Computed values

| formula | case | functional | remark | result |
|---|---|---|---|---|
| bare W(110) | reaction Hf(NMe2)4 → C8H23HfN4* + H* (by C-H scission; Hf(NMe2)4 = tetrakis(dimethylamido)hafnium) at a full inhibitor layer of (3-aminopropyl)triethoxysilane (bound by APTES → SiC7H18NO2* + C2H5O*; 1.3 per nm²), 1.48 nm² cell | rev-vdW-DF2//r2SCAN+rVV10 | not checked against measurements; the reference layer relaxed to a lower form | transition-state energy referenced to the reactants at infinite separation 1.32 eV; ΔE$_{TS}$ = E$_{TS}$(with inhibitor) − E$_{TS}$(without inhibitor), best site on each surface 4.36 eV |
| amorphous HfO$_2$ surface with an OH density of 6.7 nm⁻² | tetrakis(dimethylamido)hafnium adsorbed on a full inhibitor layer of pinacolborane (bound by HBpin + H* → BC6H12O2* + H2; 3.3 per nm²), 1.19 nm² surface unit cell, gas-phase pressure of 10 Pa | transition-state theory on HSE06-D3(BJ)//r2SCAN+rVV10 | not checked against measurements; one patch of a glass that a learned potential made; with estimated vibrations | log10(θ) at adsorption-desorption equilibrium for the intact molecule, 250 °C, reactions ignored -9.5 |
| bare TiN(100) | reaction C5H13O2Si* + H2O → C5H14O3Si + H* at a full inhibitor layer of trimethoxy(propyl)silane (bound by Si(nPr)(OMe)3 → SiC5H13O2* + CH3O*; 1.7 per nm²), 1.78 nm² cell, gas at 10 Pa | transition-state theory on optB88-vdW//r2SCAN+rVV10 | r2SCAN+rVV10 missed its lab check on layers' densities and losses; its electronic state is in doubt; other bonds change too | log10 of the net rate per site in s⁻¹ at 150 °C, ignoring competing reactions -11.6; log10 of the net rate per site in s⁻¹ at 250 °C, ignoring competing reactions -9.2; log10 of the net rate per site in s⁻¹ at 350 °C, ignoring competing reactions -7.6; log10 of the net rate per site in s⁻¹ at 450 °C, ignoring competing reactions -6.4 |